Computed values

- AuSn6Se3S2 in C2/m: r²SCAN+rVV10 average Bader volume of Au 26.6 Å3, average Bader volume of Sn 22.0 Å3, average Bader volume of Se 28.7 Å3, average Bader volume of S 25.6 Å3
- HfZrFeSi2 (hafnium zirconium iron silicide) in C2/m: DFT-r2SCAN Zr quadrupolar coupling magnitude 12.9 MHz, highest ν_NQR(Zr) 3.58 MHz, Fe-site Vzz 2.74 ×10²¹ V/m², asymmetry parameter η of the Fe EFG tensor 0.61
- intermetallic Sc12MgCo5 in Immm: DFT-r2SCAN net magnetic moment μ 0.0 Bohr magnetons per atom
- Fr2Ga3 in I4/mmm: DFT-r2SCAN enthalpy of formation -0.2 eV/atom
- Mg3Fe2O5 (magnesium iron oxide) in P-1: r²SCAN + SOC MAE per unit volume 0.20 MJ/m³, magnetic anisotropy energy (MAE) 0.061 meV per magnetic atom
- Ba2CdZnAs2F2 in P-4m2: DFT-r2SCAN Ba-site Vzz 2.67 ×10²¹ V/m², asymmetry parameter η of the Ba EFG tensor 0.02, Ba quadrupolar coupling magnitude 15.3 MHz, highest ν_NQR(Ba) 7.63 MHz, Cd-site Vzz -1.26 ×10²¹ V/m², asymmetry parameter η of the Cd EFG tensor 0.00
- Hg3ReF6 (mercury rhenium fluoride) in C2/m: r²SCAN+rVV10 saturation magnetisation μ_0M_s 0.14 T, spin polarization ratio at the Fermi level 62 %
- Sc3SeBr4Cl3 in P3m1: r²SCAN+rVV10 shifted to the HSE06 gap direct absorption onset at α = 1 μm⁻¹ 3.69 eV, computed offset of the absorption onset above the band gap 0.02 eV, direct absorption onset at α = 10 μm⁻¹ 3.83 eV, 589 nm absorption coefficient due to k-conserving transitions 0.00 per μm, photovoltaic efficiency limit of a 0.5 μm film from direct optical transitions 0.6 %
- intermetallic Y4Ru2Au in R-3m: DFT-r2SCAN imaginary dielectric function ε2 (interband only) at 3 eV 11, imaginary dielectric function ε2 (interband only) at 5 eV 8.1
- intermetallic Mg4AuSn in R-3m: DFT-r2SCAN imaginary dielectric function ε2 (interband only) at 3 eV 29, imaginary dielectric function ε2 (interband only) at 5 eV 3.5
- C24H32Br6N4Pb in P-1: r²SCAN+rVV10 average N Bader charge -1.13 e, average H Bader charge 0.20 e, average Pb Bader charge 1.17 e, average C Bader charge 0.05 e, average Br Bader charge -0.70 e
- intermetallic FePt5Cu4 in P4/mmm: DFT-r2SCAN net magnetic moment μ 0.0 Bohr magnetons per atom